Calculated properties

| Compound | Method | Remark | Thermochemical threshold energy at 0 K [eV] |
|---|---|---|---|
| the gas-phase dissociative electron attachment e⁻ + RhCp(PH3) → RhCp⁻ + PH3 | PBE0-D3(BJ)//ωB97X-D3(BJ) | not checked against measurements; a ground state's spin is unsure | 0.98 |
| the gas-phase dissociative electron attachment e⁻ + ReOF5 → ReOF4⁻ + F | B2GP-PLYP-D3(BJ)//ωB97X-D3(BJ) | not checked against measurements | 0.19 |
| gas-phase dissociative electron attachment e⁻ + AlCl(NMe3) → Al(NMe3) + Cl⁻ | B2GP-PLYP-D3(BJ)//ωB97X-D3(BJ) | not checked against measurements | 1.63 |
| gas-phase dissociative electron attachment e⁻ + InCl2(StBu) → InCl2⁻ + StBu | r2SCAN-D4//ωB97X-D3(BJ) | not checked against measurements | -0.42 |